DFT results

When intermetallic LiHfPtTl (F$\bar{4}$3m) is calculated with r²SCAN, the crystal density is 14.09 g cm⁻³, the avg. NN distance r$_{NN}$ is 2.819 Å, the a-axis lattice constant is 6.509 Å and the mean bond length between the Tl site and its 8 nearest neighbours is 2.819 Å.
We ran r²SCAN on zinc manganese telluride (ZnMn$_{3}$Te$_{4}$) (R3m) (remark: not the ground state) and found that its crystal density is 4.895 g cm⁻³, its avg. NN distance r$_{NN}$ is 2.718 Å, its a-axis lattice constant is 4.455 Å, its c is 43.86 Å and its mean bond length between the Mn site and its 4 nearest neighbours is 2.747 Å.
When magnesium zinc selenide (MgZn$_{3}$Se$_{4}$) (P$\bar{4}$3m) is calculated with r²SCAN, the crystal density is 4.722 g cm⁻³, the avg. NN distance r$_{NN}$ is 2.474 Å, the a-axis lattice constant is 5.735 Å, the average distance from Zn to its 4 nearest neighbors is 2.464 Å and the average distance from Mg to its 4 nearest neighbors is 2.543 Å.
When CsGeSbI$_{6}$ (P312) is calculated with r²SCAN, the crystal density is 3.962 g cm⁻³, the avg. NN distance r$_{NN}$ is 3.112 Å, the a-axis lattice constant is 7.717 Å, the c is 8.846 Å and the mean bond length between the Cs site and its 6 nearest neighbours is 3.868 Å.
We ran GGA-PBEsol on hafnium magnesium boride (HfMgB$_{4}$) (P6/mmm) (2 + 2 superlattice) and found that its crystal density is 7.029 g cm⁻³, its avg. NN distance r$_{NN}$ is 2.023 Å, its a-axis lattice constant is 3.099 Å, its c is 13.98 Å, its average distance from Mg to its 12 nearest neighbors is 2.518 Å and its average distance from Hf to its 12 nearest neighbors is 2.484 Å.
When Ga$_{3}$AlPAs$_{3}$ (R3m) is calculated with GGA-PBEsol, the crystal density is 4.630 g cm⁻³, the avg. NN distance r$_{NN}$ is 2.413 Å, the a-axis lattice constant is 3.966 Å, the c is 38.86 Å and the mean bond length between the Ga site and its 4 nearest neighbours is 2.425 Å.
When tantalum arsenide (TaAs$_{2}$) (P4/nmm) is calculated with r²SCAN, the crystal density is 10.35 g cm⁻³, the avg. NN distance r$_{NN}$ is 2.700 Å, the a-axis lattice constant is 3.727 Å, the c is 7.642 Å and the average As-site bond length (first coordination sphere) is 2.830 Å. As measured, TaAs2 (NbAs2 type, C2/m) has a density of 10.34 g/cm³ (X-ray density, X-ray diffraction).
When Pd (R$\bar{3}$m) is calculated with r²SCAN, the crystal density is 11.76 g cm⁻³, the avg. NN distance r$_{NN}$ is 2.757 Å, the a-axis lattice constant is 2.757 Å, the c is 20.54 Å and the minimum Pd–neighbor distance d$_{min}$ is 2.757 Å. As measured, Pd (fcc, Fm-3m) has a density of 12.03 g/cm³ (298 K).
When gold silicide (Au$_{2}$Si) (Cmc2$_{1}$) is calculated with r²SCAN, the crystal density is 12.73 g cm⁻³, the avg. NN distance r$_{NN}$ is 2.511 Å, the a-axis lattice constant is 2.901 Å, the lattice parameter b is 12.12 Å, the c is 6.261 Å and the minimum Au–neighbor distance d$_{min}$ is 2.503 Å.
We ran r²SCAN on intermetallic Sr$_{2}$Pb (Fm$\bar{3}$m) and found that its crystal density is 4.851 g cm⁻³, its avg. NN distance r$_{NN}$ is 3.490 Å, its a-axis lattice constant is 8.060 Å and its mean bond length between the Pb site and its 8 nearest neighbours is 3.490 Å.
When lithium magnesium zinc arsenide (Li$_{2}$MgZnAs$_{2}$) (P$\bar{4}$m2) is calculated with HSE, the crystal density is 3.795 g cm⁻³, the avg. NN distance r$_{NN}$ is 2.612 Å, the a-axis lattice constant is 4.280 Å, the c is 6.053 Å and the mean bond length between the As site and its 8 nearest neighbours is 2.621 Å.
When intermetallic Pd$_{4}$Ag$_{3}$Au (R$\bar{3}$m) is calculated with r²SCAN, the crystal density is 12.27 g cm⁻³, the avg. NN distance r$_{NN}$ is 2.829 Å, the a-axis lattice constant is 5.657 Å, the c is 13.86 Å, the average distance from Ag to its 12 nearest neighbors is 2.829 Å and the average distance from Au to its 12 nearest neighbors is 2.829 Å.
We ran r²SCAN on niobium chromium carbide (NbCr$_{2}$C$_{2}$) (R$\bar{3}$m) and found that its crystal density is 6.993 g cm⁻³, its avg. NN distance r$_{NN}$ is 2.008 Å, its a-axis lattice constant is 2.971 Å, its c is 20.58 Å and its mean bond length between the Cr site and its 3 nearest neighbours is 1.952 Å.
We ran r²SCAN on Zn8S6TeSe (Pm) and found that its crystal density is 4.564 g cm⁻³, its avg. NN distance r$_{NN}$ is 2.360 Å, its a-axis lattice constant is 6.390 Å, its lattice parameter b is 7.788 Å, its c is 6.739 Å and its conventional unit-cell parameter β is 90.03 degrees.
When dysprosium manganese oxide (DyMn$_{2}$O$_{6}$) (P$\bar{3}$1m) is calculated with GGA-PBEsol (remark: not the ground state), the crystal density is 6.228 g cm⁻³, the avg. NN distance r$_{NN}$ is 1.903 Å, the a-axis lattice constant is 4.863 Å, the c is 4.797 Å and the mean bond length between the Dy site and its 6 nearest neighbours is 2.242 Å.
When Tl4ICl3 (Cm) is calculated with r2SCAN+rVV10, the crystal density is 6.834 g cm⁻³, the avg. NN distance r$_{NN}$ is 3.052 Å, the a-axis lattice constant is 8.547 Å, the lattice parameter b is 9.898 Å, the c is 6.500 Å and the conventional unit-cell parameter β is 111.8 degrees.
When AlSnTe3 (P-31m) is calculated with r2SCAN+rVV10, the crystal density is 5.440 g cm⁻³, the avg. NN distance r$_{NN}$ is 2.773 Å, the a-axis lattice constant is 7.135 Å, the c is 7.319 Å and the mean bond length between the Sn site and its 4 nearest neighbours is 2.754 Å.
When copper cadmium indium sulfide (CuCdInS$_{3}$) (Cm) is calculated with HSE, the crystal density is 4.693 g cm⁻³, the avg. NN distance r$_{NN}$ is 2.394 Å, the a-axis lattice constant is 13.31 Å, the lattice parameter b is 4.018 Å, the c is 5.651 Å and the conventional unit-cell parameter β is 115.1 degrees.
We ran r²SCAN on Ti3Au2 (I4/mmm) and found that its crystal density is 10.51 g cm⁻³, its avg. NN distance r$_{NN}$ is 2.745 Å, its a-axis lattice constant is 3.303 Å, its c is 15.57 Å and its mean bond length between the Ti site and its 14 nearest neighbours is 2.996 Å.
When intermetallic BaPtZn$_{2}$ (R$\bar{3}$m) is calculated with r²SCAN, the crystal density is 8.072 g cm⁻³, the avg. NN distance r$_{NN}$ is 2.758 Å, the a-axis lattice constant is 4.402 Å, the c is 17.04 Å and the mean bond length between the Pt site and its 6 nearest neighbours is 2.581 Å.
When cesium tantalum oxide (CsTaO$_{3}$) (Cmmm) is calculated with HSE, the crystal density is 8.130 g cm⁻³, the avg. NN distance r$_{NN}$ is 2.180 Å, the a-axis lattice constant is 6.168 Å, the lattice parameter b is 12.01 Å, the c is 3.991 Å and the mean bond length between the Cs site and its 12 nearest neighbours is 3.023 Å.
We ran r²SCAN on CuAl$_{3}$P$_{2}$Te$_{2}$ (P$\bar{4}$m2) and found that its crystal density is 4.038 g cm⁻³, its avg. NN distance r$_{NN}$ is 2.457 Å, its a-axis lattice constant is 4.042 Å, its c is 11.62 Å and its mean bond length between the Al site and its 4 nearest neighbours is 2.476 Å.
When Cs$_{2}$MgI$_{3}$Br (Immm) is calculated with r²SCAN, the crystal density is 4.079 g cm⁻³, the avg. NN distance r$_{NN}$ is 3.135 Å, the a-axis lattice constant is 5.463 Å, the lattice parameter b is 5.868 Å, the c is 19.06 Å and the mean nearest-neighbor distance d$_{NN}$(Br) is 2.732 Å.
When Ca2MgY3Te3Se3 (Cm) is calculated with r²SCAN, the crystal density is 5.123 g cm⁻³, the avg. NN distance r$_{NN}$ is 2.900 Å, the a-axis lattice constant is 7.244 Å, the lattice parameter b is 12.52 Å, the c is 7.482 Å and the conventional unit-cell parameter β is 108.8 degrees.
We ran r²SCAN on sodium strontium arsenide (NaSrAs) (F$\bar{4}$3m) and found that its crystal density is 3.303 g cm⁻³, its avg. NN distance r$_{NN}$ is 3.117 Å, its a-axis lattice constant is 7.199 Å and its mean bond length between the As site and its 8 nearest neighbours is 3.117 Å.
We ran r²SCAN on FrCsAgTlCl$_{6}$ (F$\bar{4}$3m) and found that its crystal density is 4.868 g cm⁻³, its avg. NN distance r$_{NN}$ is 2.861 Å, its a-axis lattice constant is 10.63 Å and its mean bond length between the Tl site and its 6 nearest neighbours is 2.629 Å.
When Zr2Nb2Cu (I4/mmm) is calculated with r²SCAN, the crystal density is 7.677 g cm⁻³, the avg. NN distance r$_{NN}$ is 2.838 Å, the a-axis lattice constant is 3.343 Å, the c is 16.71 Å and the mean bond length between the Cu site and its 8 nearest neighbours is 2.865 Å.
When GeSi$_{5}$C$_{6}$ (P$\bar{4}$m2) is calculated with r²SCAN, the crystal density is 3.727 g cm⁻³, the avg. NN distance r$_{NN}$ is 1.895 Å, the a-axis lattice constant is 3.106 Å, the c is 13.17 Å and the mean bond length between the Ge site and its 4 nearest neighbours is 1.954 Å.
When niobium carbide (Nb$_{3}$C$_{2}$) (P4/mbm) is calculated with GGA-PBEsol, the crystal density is 8.494 g cm⁻³, the avg. NN distance r$_{NN}$ is 2.309 Å, the a-axis lattice constant is 6.133 Å, the c is 3.147 Å and the average C-site bond length (first coordination sphere) is 2.302 Å.
We ran r²SCAN on lutetium titanium niobium germanide (Lu$_{2}$TiNbGe$_{2}$) (P$\bar{4}$m2) and found that its crystal density is 8.814 g cm⁻³, its avg. NN distance r$_{NN}$ is 2.816 Å, its a-axis lattice constant is 3.990 Å, its c is 7.526 Å and its mean bond length between the Lu site and its 9 nearest neighbours is 3.077 Å.
We ran HSE on MgCdZn4Se2Te4 (C222) and found that its crystal density is 5.152 g cm⁻³, its avg. NN distance r$_{NN}$ is 2.612 Å, its a-axis lattice constant is 6.099 Å, its lattice parameter b is 18.48 Å, its c is 6.099 Å and its average distance from Cd to its 4 nearest neighbors is 2.805 Å.
When W$_{2}$NbC$_{2}$Si (Amm2) is calculated with r²SCAN, the crystal density is 11.29 g cm⁻³, the avg. NN distance r$_{NN}$ is 2.273 Å, the a-axis lattice constant is 2.846 Å, the lattice parameter b is 2.905 Å, the c is 18.23 Å and the mean bond length between the Nb site and its 2 nearest neighbours is 2.226 Å.